Computed values

[r²SCAN] VCrFeSi [F-43m], Si_Cr^× center, supercell size: 32 atoms, reference: pure elements (remark: doubtful): energy of formation = 1.17 eV